First-principles data

rhombohedral YScCO (R-3m, rhombohedral)
functional: SevenNet-0 (machine-learned potential)
bulk modulus K: 138 GPa

tetragonal Zr₂MoC₂ (P4/mbm, tetragonal)
functional: PET-OMAD-S (machine-learned potential)
bulk modulus K: 224 GPa

tetragonal BaNiGe₃ (I4mm, tetragonal)
functional: SevenNet-l3i5 (machine-learned potential)
bulk modulus K: 59 GPa

MgIr8 (I4/mmm)
functional: GFN1-xTB (tight binding)
bulk modulus K: 141 GPa

ZrTi4N5 (I4/mmm)
functional: PBEsol
bulk modulus K: 285 GPa

tetragonal MgScSi₆ (P4/mmm, tetragonal), in the MgScGa₆ lattice
functional: r2SCAN
bulk modulus K: 54 GPa

L12 Ni₃Ge
functional: PBEsol
bulk modulus K: 217 GPa

Pb2SnSSe2 (P-3m1)
functional: PET-MAD-S 1.6 (machine-learned potential)
bulk modulus K: 51 GPa

trigonal CsInCdCl₆ (P312, trigonal)
functional: PBEsol
bulk modulus K: 17 GPa

tetragonal CrMnCu₆ (P4/mmm, tetragonal)
functional: PET-OMat-S (machine-learned potential)
remark: not the ground state
bulk modulus K: 116 GPa

orthorhombic LiNi₅ (Cmmm, orthorhombic)
functional: MACE-MPA-0 (machine-learned potential)
bulk modulus K: 144 GPa

tetragonal Sr₂OPo (P4/nmm, tetragonal)
functional: PET-MAD-S 1.6 (machine-learned potential)
bulk modulus K: 47 GPa

trigonal Zr₆C (P-31m, trigonal)
functional: LDA
bulk modulus K: 114 GPa

tetragonal TiWN (P4/nmm, tetragonal)
functional: SevenNet-l3i5 (machine-learned potential)
bulk modulus K: 306 GPa

hexagonal Mn₂Ni₃Ge (P6₃/mmc, hexagonal)
functional: r2SCAN
bulk modulus K: 158 GPa

ScBiTe (P4/nmm)
functional: r2SCAN
bulk modulus K: 62 GPa

rhombohedral KBiSTe (R3m, rhombohedral)
functional: PBEsol
bulk modulus K: 33 GPa

tetragonal Ta₂CrAg (P4/mmm, tetragonal)
functional: PBEsol
bulk modulus K: 191 GPa

hexagonal LaAuGa (P6₃/mmc, hexagonal)
functional: SevenNet-l3i5 (machine-learned potential)
bulk modulus K: 65 GPa

cubic NbPt₂ (Fd-3m, cubic), in the NbNi₂ lattice
functional: PET-OMat-S (machine-learned potential)
bulk modulus K: 743 GPa

Ca4PtAg (C2/c)
functional: PET-OMat-S (machine-learned potential)
bulk modulus K: 28 GPa

tetragonal aluminium monoxide (AlO) (P4₁2₁2, tetragonal)
functional: r2SCAN
bulk modulus K: 107 GPa

trigonal aluminum monosulfide (AlS) (P-3m1, trigonal)
functional: PET-OMAD-S+D3(BJ) (machine-learned potential)
bulk modulus K: 39 GPa

orthorhombic Fe₄Cu₃Pt₂ (Imm2, orthorhombic)
functional: MACE-MPA-0 (machine-learned potential)
bulk modulus K: 166 GPa